Calculations on an O atom (neighbours Ga at 1.83 Å (which has 4 O), Zn at 1.93 Å (3 O), Zn at 2.01 Å (4 O); 3.04 Å from the defect) at interstitial H (charge -1; as H on metal; nearest metals Zn at 1.7 Å, Zn at 1.7 Å, Ga at 2.8 Å, Zn at 3.4 Å and Ga at 3.5 Å) in a-InGaZnO4 with LAK on r2SCAN geometries (remark: such values missed their lab check; a learned potential made the glass; usually not the lowest form at this charge; includes a lasting rearrangement of the glass) yield a ¹⁷O quadrupole coupling C_Q (eQV_zz/h) of 4.40 MHz and a quadrupolar asymmetry parameter η_Q of 0.66.